DFT results

O vacancy with added H near the amorphous SiO2/amorphous InGaZnO4 interface (model 2), 6.6 Å deep in a-InGaZnO4, measured from interface 1; HSE06 (remark: one site in one model; the defect moves or rebonds away from this site; a lower structure may be missing; the passivant doesn't stay bonded at the defect; its depth differs with its charge; not checked against measurements); binding energy (positive if bound) relative to a free H atom (charge +2 before and after): 0.06 eV
W on Ga's site with added H near the interface of amorphous Al2O3 on β-Ga2O3(-201), 7.0 Å on the β-Ga2O3 side of interface 1; HISS (remark: one site in one model; the passivant doesn't stay bonded at the defect; its depth differs with its charge; not checked against measurements); binding energy (positive if bound) relative to a free H atom (charge +2 before and after): 2.17 eV; binding energy (positive if bound) relative to a free H atom (charge +1 before and after): 1.47 eV; binding energy (positive if bound) relative to a free H atom (Fermi level at the VBM of β-Ga2O3): 4.90 eV